Computed values

rev-vdW-DF2 run on Mo(CO)2(a) → Mo(CO)(a) + CO(a) on nitrogen-precovered molybdenum (321) at 10.8 N nm⁻², 1.11 nm² surface supercell (remark: this method puts whole depositions too far uphill; the surface itself rearranges; the layer rearranges into a higher form than its reference, and a lower one may exist; the layer rearranges into a lower form than its reference; the layer has a lower arrangement that the search missed; the search may have missed a lower arrangement of the layer) finished: Δ_rE for separately adsorbed species = -0.60 eV
r2SCAN+rVV10 run on otherwise H-terminated Ge(110), reaction GeH3* → GeH* + H2(g) (elimination from an adsorbed fragment; the group's H leaves with one of its own H atoms) at two bonded surface atoms (Ge-GeH3 and Ge-H), surface cell area 1.36 nm² (remark: not checked against measurements; the surface rearranged as it relaxed) finished: reaction energy to the separated products = 1.54 eV, reaction energy ΔE before by-product desorption, products adsorbed = 1.45 eV, energy of desorption of the gaseous product = 0.10 eV
RPBE//rev-vdW-DF2 run on SiFN(CH3)2* → SiN(CH3)2* + F* step on the Si-terminated RhSi(011) slab (MnP prototype, axes b < a < c) (remark: not checked against measurements) finished: Δ_rE for separately adsorbed species = 0.39 eV
rev-vdW-DF2 run on the reaction Co(CH3)Cl* + H* → CoCl* + CH4* on Co(0001) (remark: this method puts whole depositions too far uphill) finished: Δ_rE for separately adsorbed species = 0.22 eV
ωB97M-V//r2SCAN+rVV10 run on amorphous HfO2 surface bearing 6.7 OH groups per nm², reaction O-H* + hexyne → O-(hexyne·H)* (hexyne = 3-hexyne), 1.19 nm² surface unit cell (remark: not checked against measurements; one patch of a glass that a learned potential made) finished: reaction energy with the products still adsorbed, referenced to the separated reactants = -1.83 eV
HSE06-D3(BJ)//r2SCAN+rVV10 with a ωB97M-V cluster correction run on Cl-terminated Si0.5Ge0.5(100)-(2×1) with one Cl per dimer atom, etch step (*Ge)SiCl3 + *Ge-Cl → *Ge-*Ge + SiCl4(g), where the two that stay were already bonded before the step (SiCl4 leaving, with a neighbour's Cl; once the site has reacted with 2 HCl), initial d(Si-Cl) = 2.03, 2.03, 2.04 Å and d(Si-Ge) = 2.43 Å at the reacting Si, 2.43 Å bond broken, cell area 1.22 nm² (remark: r2SCAN+rVV10 missed its lab check on desorption; includes the strain of a crowded layer; may include the relief of strain in an etched pit; one random arrangement of the alloy) finished: reaction energy to separated products = 0.86 eV
optB88-vdW//rev-vdW-DF2 run on reaction (MeCp)* → cyclo[C(CH2)CHCHCHCH]* + H* on Pt(111) (remark: not checked against measurements) finished: Δ_rE for separately adsorbed species = -0.24 eV
ωB97M-V//r2SCAN+rVV10 run on amorphous Ta2O5 surface bearing 4.7 OH groups per nm², reaction HfCp2Me2 → Hf(C5H5)2Me* + Me* (HfCp2Me2 = bis(cyclopentadienyl)dimethylhafnium), 1.27 nm² surface unit cell (remark: not checked against measurements; one patch of a glass that a learned potential made; the slab has a lower form) finished: reaction energy with the products still adsorbed, referenced to the separated reactants = -1.69 eV
HSE06-D3(BJ)//r2SCAN+rVV10 run on amorphous SiO2 with 4.1 OH per nm², reaction O-H* + MoCl5 → O-MoCl4* + HCl at a full inhibitor layer of (3-aminopropyl)triethoxysilane (bound by APTES + H* → SiC7H18NO2* + C2H6O; 1.4 per nm²), 1.45 nm² cell (remark: not checked against measurements; one patch of a glass that a learned potential made; the separated products may be too high; the slab has a lower form) finished: reaction energy from the separated reactants to the separated products = 0.01 eV
optB88-vdW//r2SCAN+rVV10 run on amorphous TiO2 surface bearing 4.1 OH groups per nm², reaction HfCp(OMe)3 → Hf(C5H5)(OMe)2* + OMe* (HfCp(OMe)3 = (cyclopentadienyl)trimethoxohafnium), 1.46 nm² surface unit cell (remark: not checked against measurements; one patch of a glass that a learned potential made) finished: reaction energy with the products still adsorbed, referenced to the separated reactants = -1.76 eV
rev-vdW-DF2//r2SCAN+rVV10 run on a-Si3N4 surface bearing 4.3 NH2 groups and 4.3 NH groups per nm², reaction N-H* + HfCp2Cl2 → N-Hf(C5H5)2Cl* + HCl (HfCp2Cl2 = dichlorobis(cyclopentadienyl)hafnium) at a full inhibitor layer of acetic acid (bound by AcOH + NH2* → C2H3O2* + NH3; 4.3 per nm²), 1.16 nm² surface unit cell (remark: not checked against measurements; its edge-sharing tetrahedra may be unusually reactive; one patch of a glass that a learned potential made; the slab has a lower form) finished: reaction energy from the separated reactants to the separated products = 2.22 eV
optB88-vdW//rev-vdW-DF2 run on the reaction AlBr2Cl* → AlBr2* + Cl* on Al-terminated γ-TiAl(110) (remark: this method puts whole depositions too far uphill) finished: Δ_rE for separately adsorbed species = 0.12 eV